Calculated properties

| crystal | space group | method | result |
|---|---|---|---|
| tantalum niobium boride (TaNb2B4) | Immm | r²SCAN | reflectivity at 450 nm 48 %; reflectivity at 550 nm 50 %; reflectivity at 633 nm 53 %; reflectivity at 650 nm 53 % |
| Zr-Mn-Fe compound Zr2MnFe | P4/mmm | r²SCAN | Zr atomic magnetic moment μ(Zr) -0.55 μ_B; Mn atomic magnetic moment μ(Mn) 3.57 μ_B; Fe atomic magnetic moment μ(Fe) 1.89 μ_B |
| platinum tin antimonide (Pt2SnSb3) | Pm | r²SCAN | number of electrons in occupied 5s states per Sb atom 1.7; occupied Sb 5s band center relative to the Fermi level -9.51 eV; number of electrons in occupied 5p states per Sb atom 3.3; occupied Sb 5p band center relative to the Fermi level -3.37 eV |
| BaCaGe | Pnma | r2SCAN shifted to the HSE06 gap | refractive index extrapolated to infinite wavelength 3.71; electronic dielectric constant 13.8; optical constant n at 589 nm 3.90; zero-frequency electronic birefringence Δn(0) 0.097; Δn(589 nm) 0.762; threshold energy for direct absorption of 1 per micrometer 0.70 eV |
| Ti3CN2 | Immm | r²SCAN | C11 557 GPa; C12 135 GPa; C13 159 GPa; C22 600 GPa; C23 139 GPa; C33 548 GPa |
| zirconium iridium silicide (Zr2IrSi2) | P4/mbm | r²SCAN | compression modulus 187 GPa |
| YCuSnSe3 | P21/m | r2SCAN+rVV10 | EFG Vzz (Y) -1.49 ×10²¹ V/m²; EFG asymmetry parameter η at the Y site 0.21; EFG Vzz (Cu) 1.65 ×10²¹ V/m²; EFG asymmetry parameter η at the Cu site 0.05; magnitude of the Cu quadrupole coupling constant 8.77 MHz; highest ν_NQR(Cu) 4.39 MHz |
| 3R-InAgO2 | - | r²SCAN | electron density-of-states effective mass 0.32 m_e; CB effective density of states at 300 K 4.6e+18 cm^-3; CB1–CB2 separation 4.14 eV; effective hole mass 1.3 m_e; hole DOS mass mdh 8.3 m_e; VB effective density of states at 300 K 6e+20 cm^-3 |
| V2Co2Pt | P4/mbm | r²SCAN | largest sphere-integrated spin magnetic moment 0.69 μ_B; splitting between spin-up and spin-down bands averaged over the top 1 eV of filled states 0.051 eV; average spin splitting in the lowest 1 eV of unoccupied states 0.048 eV; maximum current spin polarization 24 %; energy of the lowest competing magnetic order relative to the lowest altermagnetic order 3.0 meV per magnetic atom |
| LaPtP | P63/mmc | r²SCAN | density of states at the Fermi level with spin-orbit coupling 0.29 per eV per atom; cohesive energy per atom with spin-orbit coupling (SOC) 5.67 eV per atom |
| silver copper indium sulfide (AgCuIn2S4) | I-42m | r²SCAN | average Ag Bader charge 0.40 e; average Cu Bader charge 0.54 e; average In Bader charge 1.33 e; average S Bader charge -0.90 e |
| SnBe2GeP4 | I-4 | GW (G₀W₀@r2SCAN) | calculated Eg^dir 2.00 eV; Z factor at the valence band edge 0.78; CBM quasiparticle weight Z 0.79; calculated electronic band gap Eg with SOC included 1.78 eV; calculated minimum direct band gap with spin-orbit coupling 1.97 eV |
| lithium protactinium iodide (Li2PaI6) | P-31c | r2SCAN+rVV10 | EFG Vzz (I) 6.55 ×10²¹ V/m²; EFG asymmetry parameter η at the I site 0.19; magnitude of the I quadrupole coupling constant 109 MHz; highest ν_NQR(I) 32.5 MHz |
| europium dysprosium niobium oxide (Eu2DyNbO6) | I4/m | r²SCAN | in-plane (ab) electron effective mass 1.6 m_e; effective mass of electrons along the crystallographic c axis 0.89 m_e |
| V-W-Mn compound V2WMn | P4/mmm | r²SCAN | unscreened intraband plasma energy 4.42 eV; unscreened plasma energy (minimum over polarisation directions) 2.76 eV; energy of the lowest plasmon mode 15.67 eV; αs (opaque sample) 39 %; daylight transmittance of a 10 nm film 16 %; hyperbolic bandwidth 0.00 eV |
| Sr-Rh-Sn compound Sr3Rh2Sn4 | C2/m | r²SCAN | shear modulus of elasticity 26.4 GPa; elastic modulus (E) 68.1 GPa; transverse contraction ratio 0.29; ρ_calc 6.37 g/cc; inverse volume compressibility 52.3 GPa; universal anisotropy index (5G_V/GR + KV/KR − 6) 0.77 |